First-principles data

## AlH3(NMe3) adsorbed on bare CoSi2(111), ending in a Si-Co-Si trilayer, coverage 0.91 per nm², intact
r2SCAN+rVV10 results
remark: at best metastable, as a reacted form is lower in r2SCAN+rVV10
E_def(adsorbate): 1.50 eV